compound & space group & case & theory & work function [eV] \\
\hline
YCoAl2 & Cmcm & (010) surface, no spin & r2SCAN+rVV10 & 2.74 \\
SrPdGa3 & Cmcm & (111) surface & r2SCAN meta-GGA & 2.72 \\